First-principles data

Crystal; Space group; Method; Result
rhombohedral ZnMnTeSe; R3m, rhombohedral; r2SCAN+rVV10; "mean Bader basin volume V_Bader of Zn 15.9 Å³; mean Bader basin volume V_Bader of Mn 16.0 Å³; mean Bader basin volume V_Bader of Te 39.6 Å³; mean Bader basin volume V_Bader of Se 34.3 Å³"
orthorhombic Li5URh6; Cmmm, orthorhombic; r2SCAN; "mean Bader basin volume V_Bader of Li 2.9 Å³; mean Bader basin volume V_Bader of U 16.9 Å³; mean Bader basin volume V_Bader of Rh 21.4 Å³"
monoclinic Y3Au3Zn8; C2/m, monoclinic; r2SCAN; "mean Bader basin volume V_Bader of Y 15.8 Å³; mean Bader basin volume V_Bader of Au 25.6 Å³; mean Bader basin volume V_Bader of Zn 16.1 Å³"
MnZn2Ga; I4/mmm; r2SCAN; "mean Bader basin volume V_Bader of Mn 13.0 Å³; mean Bader basin volume V_Bader of Zn 14.2 Å³; mean Bader basin volume V_Bader of Ga 15.9 Å³"
rhombohedral Ra4ZrRu3O12; R-3m, rhombohedral; r2SCAN; "mean Bader basin volume V_Bader of Ra 24.9 Å³; mean Bader basin volume V_Bader of Zr 10.0 Å³; mean Bader basin volume V_Bader of Ru 10.5 Å³; mean Bader basin volume V_Bader of O 12.6 Å³"
monoclinic C8H8N6NiS2; P21/c, monoclinic; r2SCAN+rVV10; "mean Bader basin volume V_Bader of Ni 9.5 Å³; mean Bader basin volume V_Bader of C 10.1 Å³; mean Bader basin volume V_Bader of N 14.2 Å³; mean Bader basin volume V_Bader of H 5.2 Å³; mean Bader basin volume V_Bader of S 27.3 Å³"
CoGa2TiO6; R3; r2SCAN+U; "mean Bader basin volume V_Bader of Co 9.1 Å³; mean Bader basin volume V_Bader of Ga 7.2 Å³; mean Bader basin volume V_Bader of Ti 6.9 Å³; mean Bader basin volume V_Bader of O 11.6 Å³"
orthorhombic SnSiP; Cmcm, orthorhombic; r2SCAN+rVV10; "mean Bader basin volume V_Bader of Sn 26.8 Å³; mean Bader basin volume V_Bader of Si 14.7 Å³; mean Bader basin volume V_Bader of P 26.7 Å³"
monoclinic Sr3Ir4Zn2; C2/m, monoclinic; r2SCAN; "mean Bader basin volume V_Bader of Sr 19.8 Å³; mean Bader basin volume V_Bader of Ir 27.2 Å³; mean Bader basin volume V_Bader of Zn 17.3 Å³"
tetragonal RuIn3; P42/mnm, tetragonal; r2SCAN; "mean Bader basin volume V_Bader of Ru 20.5 Å³; mean Bader basin volume V_Bader of In 23.2 Å³"
tetragonal CaNiO3; I4/mcm, tetragonal; r2SCAN+U; "mean Bader basin volume V_Bader of Ca 11.0 Å³; mean Bader basin volume V_Bader of Ni 7.2 Å³; mean Bader basin volume V_Bader of O 11.3 Å³"
tetragonal SrFe4Ge6; I-42m, tetragonal; r2SCAN; "mean Bader basin volume V_Bader of Sr 16.6 Å³; mean Bader basin volume V_Bader of Fe 12.3 Å³; mean Bader basin volume V_Bader of Ge 19.0 Å³"
UScPo3; Cmcm; r2SCAN+rVV10; "mean Bader basin volume V_Bader of U 25.2 Å³; mean Bader basin volume V_Bader of Sc 12.4 Å³; mean Bader basin volume V_Bader of Po 41.7 Å³"
triclinic Bi34Ir3Br37; P1, triclinic; r2SCAN+rVV10; "mean Bader basin volume V_Bader of Bi 30.3 Å³; mean Bader basin volume V_Bader of Ir 24.7 Å³; mean Bader basin volume V_Bader of Br 35.5 Å³"
tetragonal Cu2Ge; I4/mmm, tetragonal; r2SCAN; "mean Bader basin volume V_Bader of Cu 12.1 Å³; mean Bader basin volume V_Bader of Ge 15.4 Å³"
orthorhombic MgNiPdO4; Imma, orthorhombic; r2SCAN+U; "mean Bader basin volume V_Bader of Mg 5.4 Å³; mean Bader basin volume V_Bader of Ni 8.6 Å³; mean Bader basin volume V_Bader of Pd 10.8 Å³; mean Bader basin volume V_Bader of O 12.9 Å³"
hexagonal LaZnTl; P63/mmc, hexagonal; r2SCAN; "mean Bader basin volume V_Bader of La 24.6 Å³; mean Bader basin volume V_Bader of Zn 21.1 Å³; mean Bader basin volume V_Bader of Tl 32.9 Å³"
Y4CuAt5; C2/m; r2SCAN+rVV10; "mean Bader basin volume V_Bader of Y 18.3 Å³; mean Bader basin volume V_Bader of Cu 35.2 Å³; mean Bader basin volume V_Bader of At 48.5 Å³"
monoclinic Cs5BaTaP4; Cc, monoclinic; r2SCAN+rVV10; "mean Bader basin volume V_Bader of Cs 39.3 Å³; mean Bader basin volume V_Bader of Ba 30.8 Å³; mean Bader basin volume V_Bader of Ta 16.6 Å³; mean Bader basin volume V_Bader of P 40.2 Å³"
Ca3FeAlSi3O12; Ia-3; r2SCAN+U; "mean Bader basin volume V_Bader of Ca 10.9 Å³; mean Bader basin volume V_Bader of Fe 7.4 Å³; mean Bader basin volume V_Bader of Al 3.3 Å³; mean Bader basin volume V_Bader of Si 2.9 Å³; mean Bader basin volume V_Bader of O 13.5 Å³"
monoclinic C18H8N2; P21/c, monoclinic; r2SCAN+rVV10; "mean Bader basin volume V_Bader of C 11.8 Å³; mean Bader basin volume V_Bader of H 6.4 Å³; mean Bader basin volume V_Bader of N 16.3 Å³"
orthorhombic Cu2AgAl; Pmmn, orthorhombic; r2SCAN; "mean Bader basin volume V_Bader of Cu 13.7 Å³; mean Bader basin volume V_Bader of Ag 18.3 Å³; mean Bader basin volume V_Bader of Al 8.7 Å³"
monoclinic La3Au2Al4; C2/m, monoclinic; r2SCAN; "mean Bader basin volume V_Bader of La 24.6 Å³; mean Bader basin volume V_Bader of Au 35.7 Å³; mean Bader basin volume V_Bader of Al 18.7 Å³"
orthorhombic GdCoGa2; Cmmm, orthorhombic; r2SCAN; "mean Bader basin volume V_Bader of Gd 18.2 Å³; mean Bader basin volume V_Bader of Co 15.8 Å³; mean Bader basin volume V_Bader of Ga 19.5 Å³"